Simulation summary

molybdenite (molybdenum disulfide) [P63/mmc], pair made of a substitutional Ti impurity at the Mo site and a substitutional O impurity at the S site (Ti_Mo–O_S), 2H polytype, at the measured lattice, charge 0, Cs symmetry, local vibrational mode: the 2nd highest of 4; RPBE (remark: may lie within the host's longitudinal optical band); harmonic frequency 475 1/cm
p(2×2) buckled-dimer reconstruction of clean Ge(100), band of the symmetric C-H stretch of CH3 bonded to C (4 modes per cell) at the reacting site after the step Hf(NEtMe)4 → Hf(NEtMe)3* + NEtMe*, cell covering 1.3 square nanometres; DFT-PBEsol (remark: another conformer than in r2SCAN+rVV10; the product may have lower forms); harmonic band position averaged over modes with intensities as weights 2930 1/cm
aluminum arsenide, pair made of an Al vacancy and a substitutional O impurity at the As site (V_Al–O_As), charge -2, C3v symmetry, local vibrational mode: the highest of 4, 2-fold degenerate; RPBE at r2SCAN's lattice; vibrational wavenumber in the harmonic approximation using a cell with 64 sites and a single k point 455 1/cm
α-cristobalite SiO2(101) slab bearing 4.9 single silanols (≡Si-OH) per square nanometer of surface, band of the bend of SH bonded to Hf (one mode per cell) at the reacting site after the step O-HfI3* + H2S → O-HfI2(SH)* + HI (earlier: HfI4 binds at O-H and loses I as HI), cell covering 1.6 square nanometres; rev-vdW-DF2 (remark: such values missed their lab check in r2SCAN+rVV10; the product may have lower forms); harmonic vibrational frequency 593 1/cm
HZO [Pc], pair made of a substitutional Si impurity at the Hf site and a substitutional C impurity at the O site (Si_Hf–C_O), polar orthorhombic phase, Hf and Zr in alternate (001) planes, charge -2, at a 4-fold site of O, C1 symmetry, local vibrational mode: the highest of 3; HSE06 at r2SCAN's lattice (remark: its lab check passed, but had no case like this; the structure may be metastable in r2SCAN); harmonic frequency 908 1/cm
monoclinic zirconia, pair made of a native O interstitial and a substitutional Si impurity at the Zr site (O_i–Si_Zr), charge -2, at a 3-fold site of O, C1 symmetry, local vibrational mode: the 2nd highest of 3; PBEsol at r2SCAN's lattice (remark: its lab check passed, but had no case like this); vibrational wavenumber in the harmonic approximation using a cell with 72 sites and a single k point 886 1/cm
hydroxylated monoclinic HfO2(001), with 7.6 bridging OH per nm², band of the antisymmetric Hf-O stretch of O bonded to three Hf (mixed with the symmetric Hf-O stretch of OH bonded to two Hf; the 3rd highest in wavenumber of 3 such; one mode per cell) at the reacting site after the step O-H* + HfCl4 → O-HfCl3* + HCl, 1.1 nm² cell; r2SCAN+rVV10 (remark: such values missed their lab check in r2SCAN+rVV10; the product may have lower forms; less sure, as it couples to atoms that were held); harmonic vibrational frequency 513 1/cm; harmonic frequency with H replaced by D 509 1/cm
zinc-blende ZnSe [F-43m], vacancy of Se next to interstitial H, charge -1, C2v symmetry, local vibrational mode: the 2nd highest of 3, a bend or wag of H across its bonds to Zn and Zn; DFT-r2SCAN (remark: the cell may be too small); harmonic frequency 672 1/cm; vibrational wavenumber in the harmonic approximation using a cell with 64 sites and a single k point 667 1/cm; harmonic wavenumber with deuterium substituted for the hydrogen atom of the defect 478 1/cm
bare Rh(111) surface, band of the symmetric Mo-O stretch of O bonded to Mo and Rh (one mode per cell) at the reacting site before the step MoO2Cl* → MoO2* + Cl* (earlier: MoO2Cl2 dissociates at its bond to Cl), cell covering 1.0 square nanometres; DFT-PBEsol (remark: such values missed their lab check in r2SCAN+rVV10); harmonic vibrational frequency 808 1/cm
bare silicon (001) surface with a 2×1 reconstruction, band of the Si-C stretch of CH3 bonded to Si (one mode per cell) at the reacting site after the step SiH3CH3(g) → SiH2CH3* + H* (at the two atoms of one dimer (bare Si and bare Ge)), cell covering 2.4 square nanometres; rev-vdW-DF2 (remark: the product may have lower forms); harmonic vibrational frequency 687 1/cm
bare W(110) surface, band of the W-O stretch of O bonded to Mo and W (mixed with the Mo-O stretch of O bonded to Mo and W; one mode per cell) at the reacting site after the step MoO2Cl2 → MoO2Cl* + Cl*, cell covering 1.1 square nanometres; r2SCAN+rVV10 (remark: such values missed their lab check in r2SCAN+rVV10; the product may have lower forms); harmonic vibrational frequency 477 1/cm
bare Ru(0001) surface, band of the wag of H bonded to Ru and Si (the higher in wavenumber of 2 such; one mode per cell) at the reacting site before the step Cl* + SiH3* → SiH3Cl (earlier: SiH3Cl dissociates at its bond to Cl), cell covering 1.0 square nanometres; r2SCAN+rVV10 (remark: such values missed their lab check in r2SCAN+rVV10); harmonic vibrational frequency 456 1/cm; harmonic frequency with H replaced by D 327 1/cm